Computed values

Formula, Space group, Case, Method, Remark, Result
ε-titanium monoxide, -, -, r2SCAN+U, -, minimum titanium–oxygen bond distance d_min 1.96 Å
Tl2TiF6, P-3m1, negative charge carriers (e⁻), r2SCAN+SOC, "The electrons are so heavy that they may hop rather than move in bands, which the calculation assumes", thermoelectric power at 900 K and a carrier density of 1e+18 cm⁻³ -905 uV/K; thermoelectric power at 900 K and a carrier density of 1e+19 cm⁻³ -706 uV/K; thermoelectric power at 900 K and a carrier density of 1e+20 cm⁻³ -508 uV/K; thermoelectric power at 900 K and a carrier density of 1e+21 cm⁻³ -308 uV/K
ZnGa2SeS3, P1, -, hybrid DFT (HSE06), -, electronic contribution to the dielectric constant 5.54; optical index n 2.35; birefringence Δn 0.031; reflectance in the transparent region below the gap 0.163; electronic polarizability αe 21.9 Å³ per formula unit
CaAl2Te4, P4/nbm, -, r2SCAN+rVV10, -, u_rms of Ca along c at 298 K 0.163 Å; root-mean-square displacement of calcium perpendicular to the c axis at 298 K 0.140 Å; u_rms of Al along c at 298 K 0.094 Å; root-mean-square displacement of aluminum perpendicular to the c axis at 298 K 0.121 Å; u_rms of Te along c at 298 K 0.104 Å; root-mean-square displacement of tellurium perpendicular to the c axis at 298 K 0.118 Å
KCeSiS4, P21, -, r2SCAN+rVV10 and HSE06, -, highest longitudinal-optic (LO) polar mode frequency 593 cm⁻¹
SnSb2Te4, R-3m, -, r2SCAN+rVV10, -, √⟨u²⟩ per Cartesian component for Sn at 298 K 0.132 Å; √⟨u²⟩ per Cartesian component for Sb at 298 K 0.130 Å; √⟨u²⟩ per Cartesian component for Te at 298 K 0.111 Å
KPdZrF7, Pnna, at 300 K, DFT (r2SCAN), -, lattice thermal conductivity (κl) along [100] 0.94 W/(m·K); phonon thermal conductivity along b 1.1 W/(m·K); lattice thermal conductivity along the c axis 0.85 W/(m·K)
CaCu3Co4O12, Im-3, -, r2SCAN+U, -, average on-site force constant of Ca 102 N/m; average on-site force constant of Cu 381 N/m; average on-site force constant of Co 412 N/m; average on-site force constant of O 251 N/m
AgVOF4, P21/c, -, DFT (r2SCAN), -, highest longitudinal-optic (LO) polar mode frequency 1010 cm⁻¹
ZnInAsTe, R3m, As 3d5/2 photoelectron line, hybrid DFT (HSE06), -, VBM-referenced binding energy (BE) 39.67 eV
MgZn2BeO4, I-42m, mobile holes (h⁺), r2SCAN+SOC, -, (S²σ/τ)_max at room temperature 14 ×10¹⁰ W/(m K² s); (S²σ/τ)_max at T = 600 K 41 ×10¹⁰ W/(m K² s); (S²σ/τ)_max at T = 900 K 57 ×10¹⁰ W/(m K² s)
chalcopyrite copper gallium telluride, -, mobile holes (h⁺), HSE06+SOC, -, (S²σ/τ)_max at room temperature 4.9 ×10¹⁰ W/(m K² s); (S²σ/τ)_max at T = 600 K 15 ×10¹⁰ W/(m K² s); (S²σ/τ)_max at T = 900 K 32 ×10¹⁰ W/(m K² s)
Ca2PdF6, Cmce, electrons, HSE06+SOC, "The electrons are so heavy that they may hop rather than move in bands, which the calculation assumes", thermoelectric power at 600 K and a carrier density of 1e+18 cm⁻³ -838 uV/K; thermoelectric power at 600 K and a carrier density of 1e+19 cm⁻³ -640 uV/K; thermoelectric power at 600 K and a carrier density of 1e+20 cm⁻³ -441 uV/K; thermoelectric power at 600 K and a carrier density of 1e+21 cm⁻³ -238 uV/K
CsAg3Se2, C2/m, mobile holes (h⁺), HSE06+SOC, -, thermoelectric power at 600 K and a carrier density of 1e+18 cm⁻³ 619 uV/K; thermoelectric power at 600 K and a carrier density of 1e+19 cm⁻³ 421 uV/K; thermoelectric power at 600 K and a carrier density of 1e+20 cm⁻³ 226 uV/K; thermoelectric power at 600 K and a carrier density of 1e+21 cm⁻³ 80 uV/K
BaYCuSeS2, Cmcm, electrons, HSE06+SOC, -, thermoelectric power at room temperature and a carrier density of 1e+18 cm⁻³ -437 uV/K; thermoelectric power at room temperature and a carrier density of 1e+19 cm⁻³ -244 uV/K; thermoelectric power at room temperature and a carrier density of 1e+20 cm⁻³ -86 uV/K
Sr4N2HBr, R-3m, -, DFT (r2SCAN), -, √⟨u²⟩ per Cartesian component for Sr at 298 K 0.092 Å; √⟨u²⟩ per Cartesian component for N at 298 K 0.098 Å; √⟨u²⟩ per Cartesian component for H at 298 K 0.189 Å; √⟨u²⟩ per Cartesian component for Br at 298 K 0.109 Å
MgGa2TeO6, C2/c, at T = 300 K, DFT (r2SCAN), -, phonon frequency at 50% of cumulative κ_lat (grain size 100 nm) 78 cm⁻¹; phonon frequency at 90% of cumulative κ_lat (grain size 100 nm) 209 cm⁻¹
monoclinic fergusonite lutetium niobate, -, negative charge carriers (e⁻), r2SCAN+SOC, -, thermoelectric power at 600 K and a carrier density of 1e+18 cm⁻³ -794 uV/K; thermoelectric power at 600 K and a carrier density of 1e+19 cm⁻³ -596 uV/K; thermoelectric power at 600 K and a carrier density of 1e+20 cm⁻³ -399 uV/K; thermoelectric power at 600 K and a carrier density of 1e+21 cm⁻³ -210 uV/K
RbBiSiS4, P21/c, -, r2SCAN+rVV10 and r2SCAN, -, Fröhlich α (electrons) 2.70; polaron binding energy for electrons 63 meV; electron effective mass including polaronic renormalisation 1.1 mₑ; αh 4.21; stabilisation energy of the hole polaron 103 meV; polaron-renormalised hole mass 4.9 mₑ
LaBiO3, R3c, mobile holes (h⁺), r2SCAN+SOC, -, (S²σ/τ)_max at room temperature 15 ×10¹⁰ W/(m K² s); (S²σ/τ)_max at T = 600 K 18 ×10¹⁰ W/(m K² s); (S²σ/τ)_max at T = 900 K 15 ×10¹⁰ W/(m K² s)
Zr2Pt2InSb, I-42d, -, HSE06+SOC, -, Seebeck tensor component Saa at 600 K without doping -30 uV/K; Seebeck tensor component Saa at 900 K without doping -103 uV/K; Seebeck tensor component Scc at 600 K without doping -191 uV/K; Seebeck tensor component Scc at 900 K without doping -200 uV/K
BaPtRuO6, P312, -, DFT (r2SCAN), -, formation energy -1.40 eV per atom
Cu2HgSnS4, Pmn2_1, -, DFT (r2SCAN), -, rms displacement u_rms of Cu along [100] at T = 298 K 0.134 Å; root-mean-square displacement of copper atoms along b at 298 K 0.136 Å; u_rms of Cu along c at 298 K 0.130 Å; rms displacement u_rms of Hg along [100] at T = 298 K 0.148 Å; root-mean-square displacement of mercury atoms along b at 298 K 0.149 Å; u_rms of Hg along c at 298 K 0.138 Å
ordered Mg0.8Cd0.2S, P3m1, -, DFT (r2SCAN), -, highest longitudinal-optic (LO) polar mode frequency 423 cm⁻¹